Compound & Case & Theory & Remark & Orders of magnitude in uptake-rate ratio, oxidized Cu over HfO2, at 150 °C & Orders of magnitude in uptake-rate ratio, oxidized Cu over HfO2, at 250 °C & Orders of magnitude in uptake-rate ratio, oxidized Cu over HfO2, at 350 °C \\
\hline
(100)-oriented Cu2O carrying 5.6 OH/nm² in bridge sites (simulating copper's native oxide) relative to an amorphous HfO2 substrate carrying 6.7 OH/nm² & initial uptake of tetrakis(dimethylamido)hafnium after the inhibitor bis(dimethylamino)dimethylsilane (100 Pa; a layer with a one-molecule gap in each cell wherever it stays), at 10 Pa precursor & transition-state theory on optB88-vdW//r2SCAN+rVV10 (no better than guessing on published processes) & r2SCAN+rVV10 missed its lab check on sticking probabilities; first steps on ideal surfaces, not a film's selectivity; one patch of a glass that a learned potential made; this approach missed its lab check on selectivity; uptake on HfO2 may be too high; uptake on oxidised Cu may be too high & 0.0 & 0.0 & 0.0 \\